Calculated properties

* baddeleyite (ZrO2), F_O-Ge_Zr, in its lowest form at each charge: DD-r²SCAN (remark: not checked against measurements) relaxation volume in charge state -1 with the Fermi level at the valence band maximum 9.6 Å3, relaxation volume in charge state -1 with the Fermi level at the conduction band minimum 9.3 Å3, strain derivative of the defect formation energy, dE_f/dε, for biaxial tension in the (001) plane, q = -1, EF at the VBM -89 meV/%, ∂E_form/∂ε for [100] uniaxial loading with free lateral relaxation, tensile strain positive, charge -1, Fermi energy at the VBM -88 meV/%
* gaseous SbFBr2, name: dibromofluoroantimony: binary-encounter-Bethe (BEB) theory on Hartree-Fock orbitals with an ωB97M-V threshold (remark: this method missed its lab check) maximum total electron-impact ionization cross section 12.1 Å²
* m-HfO2, N_O-N_O, on the O site with 3 Hf neighbours at a mean 2.08 Å and the O site with 3 Hf neighbours at a mean 2.08 Å, net spin 0 μB at charge 0 and 1 μB at charge -1, in a metastable form at charge -1: DD-r²SCAN (remark: it has rearranged away from the named sites; one charge is never the lowest (negative U)) total mass-weighted distortion ΔQ (0/-1) 3.90 amu^½ Å, maximum atomic displacement between charge states 0 and -1 0.30 angstrom
* GaAlAs2 (P-4m2) with a substitutional C concentration of 3.4×10²⁰/cm³ (3.12% of Ga lattice sites), ordered alloy, periodic array of neutral dopants, at the undoped r2SCAN lattice, site symmetry -42m: r²SCAN (remark: not checked against measurements) average distance from C to its nearest neighbors 2.165 angstrom, C off-center displacement 0.00 angstrom, average distance from the original host atom to its nearest neighbors before substitution 2.460 angstrom
* a-Ga2O3, O atom (bonded to 3 Ga; 3.79 Å from the defect) at an O vacancy holding one H (charge +1; as H on metal; the missing O was bonded to 3 Ga; nearest metals Ga at 1.6 Å, Ga at 2.8 Å, Ga at 3.0 Å, Ga at 3.1 Å and Ga at 3.3 Å): r²SCAN (remark: such values missed their lab check; a learned potential made the glass) ¹⁷O quadrupolar coupling constant C_Q 3.81 MHz, EFG asymmetry parameter η 0.64
* SnO2:Te (P42/mnm, 4.17% of the Sn sublattice, [Te] = 1.1×10²¹ cm⁻³), periodic array of neutral dopants, at the undoped r2SCAN lattice, no spin-orbit coupling: HSE06 on r²SCAN geometries (remark: not checked against measurements) conduction band velocity renormalization v/v_undoped at the nominal Fermi level for one electron per dopant (corrected for Brillouin-zone folding) 0.92, spectral weight retained by the unfolded CB at the energy that one electron per dopant would fill it to 83 %, Te character of the conduction band at the Fermi level corresponding to one electron per dopant 2.5 %, host CB weight on the substitution site before doping (at EF for one electron per dopant) 2.3 %
* amorphous indium gallium zinc oxide with an atomic ratio of In:Ga:Zn = 2:1:1, Zn atom (bonded to 4 O; 2.89 Å from the defect) at interstitial H (charge +1; as a hydroxyl; nearest metals Zn at 2.5 Å, In at 2.6 Å, Zn at 2.7 Å, Ga at 2.9 Å and Zn at 2.9 Å): r²SCAN (remark: not checked against measurements; a learned potential made the glass; includes a lasting rearrangement of the glass; without the cell's charged background, about 0.2 eV higher per unit of positive charge; with the core hole its sign may differ) initial-state zinc 1s core-electron binding energy minus its mean value in the film without defects -0.11 eV, defect-induced initial-state shift in the Zn 1s binding energy of the same atom 0.03 eV
* SrTiO3 (amorphous), reaction Ti-O + H2 → Ti-H + H-O of one molecule with one Ti-O bond, at one 1.79 Å bond picked for a low transition state, with the attacked Ti bonded to 5 O, and the leaving O to 1 Ti and 3 Sr at angles of 108°, 119° and 131° to the bond: rev-vdW-DF2 on r²SCAN+rVV10 geometries (remark: not checked against measurements; a learned potential made the glass; other bonds change too; the search is unsure in glasses with a metal) energy of the unreacted molecule adjacent to the bond vs. the isolated molecule and guest-free glass 0.39 eV
* antipolar orthorhombic (Pbca) HfO2 with C on 1.56% of the anion sites and compensating vacancies on 1.56% of the O sites, stress-free, Hf32CO62 cell: r²SCAN (remark: not checked against measurements) relative energy (polar Pca2_1 phase = 0) -12.5 meV per formula unit
* non-polar orthorhombic (Pbcn) HfO2 with Eu on 6.25% of the cation sites and compensating vacancies on 1.56% of the O sites, stress-free, one quasi-random Hf30Eu2O63 cell: r²SCAN+rVV10 average Bader charge per Eu atom 2.22 e, average Bader charge per Hf atom 2.73 e, average Bader charge per O atom -1.37 e
* α-Al2O3 (space group R-3c), F on O's site next to Mg on Al's site, charge -1, spin 1/2, about C1 symmetry, nucleus: O with 4 Al at 1.86 to 1.99 Å, 1.9 Å from the atom with the most spin: DD-PBE0 on HSE06 geometries (remark: this charge is never the stable one) ¹⁷O isotropic hyperfine coupling constant -62.8 MHz, A_dip(¹⁷O) (A∥ = A_iso + 2A_dip) -3.24 MHz, nuclear quadrupole coupling constant of ¹⁷O 2.41 MHz, net spin within the atom's Voronoi cell 0.029 electrons
* second intermediate in the aqueous cleavage of the Si-F bond of Si(SiH3)3-F (a cluster model of silicon after a halogen's etch) by water, 4 further explicit waters, in pure water, associative path; at this point: adduct: ωB97M-V/SMD//B3LYP-D4 bond order (Wiberg) of the Si–F linkage to the departing fragment 0.27, IAO charge on the central Si atom 0.56 e, IAO atomic charge on the departing F atom -0.67 e, WBI(Si–O, new bond) 0.53
* wurtzite AlN, Mg_Al-Zn_Al, charge 0, spin 1, about Cs symmetry, nucleus: Al with 4 N at 1.88 to 1.93 Å, 4.94 Å from the atom with the most spin: PBEsol on HSE06 geometries (remark: the isotropic part lacks core polarization) isotropic hyperfine parameter a for ²⁷Al -5.74 MHz, ²⁷Al dipolar hyperfine coupling b (A∥ = a_iso + 2b) 0.53 MHz
* Na-Ga co-doped h-BN-like ZnO (8.33% Na, 8.33% Ga of cation sites), constrained to be planar, stress-free, one quasi-random Zn40Na4Ga4O48 cell: r²SCAN+rVV10 average Bader charge per Zn atom 1.31 e, average Bader charge per Na atom 0.85 e, average Bader charge per Ga atom 1.94 e, average Bader charge per O atom -1.32 e
* Si(100)-(2×1) with every dimer capped by one OH and one H, the OH groups aligned on one side of the row, C atom (in C16H41HfN4; bonded to 3 H and C; one of 8 alike) of reacted Hf(NEt2)4 (turned into C16H41HfN4 (with H from the slab, on O)), coverage 0.42 per nm²: r²SCAN ΔSCF on r²SCAN+rVV10 geometries (remark: not checked against measurements; the surface is metastable, as it has a lower form; other products may be lower) core-level C 1s binding-energy shift (relative to C bonded to 3 H and C in gaseous Hf(NEt2)4) -0.42 eV, initial-state part of the C 1s shift (relative to C bonded to 3 H and C in gaseous Hf(NEt2)4) 0.35 eV, final-state (screening) part of the C 1s shift (relative to C bonded to 3 H and C in gaseous Hf(NEt2)4) -0.77 eV
* amorphous In-Ga-Zn oxide (In:Ga:Zn = 5:1:3), O atom (neighbours Ga at 1.90 Å (which has 4 O), Zn at 1.91 Å (4 O), In at 2.13 Å (6 O), Ga at 2.25 Å (5 O)), defect-free, quenched sample 6: r²SCAN (remark: not checked against measurements; a learned potential made the glass) initial-state oxygen 1s core-electron binding energy minus its mean value in the film without defects -0.16 eV